Computed values

r²SCAN run on trigonal Al₃InN₃Sb (P3m1, No. 156) (remark: without LO-TO splitting) finished: maximum zone-center phonon frequency (no LO-TO splitting) = 781 cm-1
PBEsol run on trigonal Al₃Ga₂TlAs₆ (P3m1, No. 156) (remark: without LO-TO splitting) finished: maximum zone-center phonon frequency (no LO-TO splitting) = 363 cm-1
MACE-MPA-0+D3(BJ) (machine-learned potential) run on rhombohedral diyttrium triselenide (R3̄c, No. 167) (remark: without LO-TO splitting) finished: maximum zone-center phonon frequency (no LO-TO splitting) = 191 cm-1
MACE-MPA-0 (machine-learned potential) run on monoclinic HgPb₂CdS₃Se (Pm, No. 6) (remark: without LO-TO splitting) finished: maximum zone-center phonon frequency (no LO-TO splitting) = 261 cm-1
PET-OMat-S (machine-learned potential) run on monoclinic VRbI₆ (C2/m, No. 12) (remark: without LO-TO splitting) finished: maximum zone-center phonon frequency (no LO-TO splitting) = 137 cm-1
BEEF-vdW run on tetragonal ordered SnS₀.₅Se₀.₅ (I4₁/amd, No. 141), same cell size and shape as Pb₂SSe (remark: without LO-TO splitting) finished: maximum zone-center phonon frequency (no LO-TO splitting) = 138 cm-1
PBEsol run on orthorhombic HgCs₂ClBr₃ (Immm, No. 71), +1% equibiaxial strain in (100) (remark: without LO-TO splitting) finished: maximum zone-center phonon frequency (no LO-TO splitting) = 193 cm-1
r²SCAN run on orthorhombic Pb₄CdS₂Se₃ (Imm2, No. 44), same cell size and shape as CdHg₄S₂Se₃ (remark: without LO-TO splitting) finished: maximum zone-center phonon frequency (no LO-TO splitting) = 288 cm-1